Computed values

rhombohedral Ba3Ho4O9 in No. 146 by DFT-HSE06 (remark: 4f levels left out) → calculated band gap 5.1 eV
cubic HoTaOs2 in No. 225 by DFT-PBE → volume 18 Å³ per atom